DFT results

formula & space group & case & method & remark & ΔE vs. Fmm2 order [meV/atom] \\
\hline
Cs2AgAuI3Cl3 & Amm2 & Amm2 ordered phase, 33% dissimilar pairs & PET-OMat-S+D3(BJ) (machine-learned potential) & - & -3.147 \\
Ga2Al2PN3 & Amm2 & ordered variant in Ama2 & LDA & doubtful: it includes the strain energy of another functional's geometry & 80.81 \\
Ga2Al2SbPAs2 & Aem2 & - & LDA & doubtful: it includes the strain energy of another functional's geometry & 8.690 \\
Nb4C3N & P-6m2 & - & LAK & doubtful: it includes the strain energy of another functional's geometry & -0.527 \\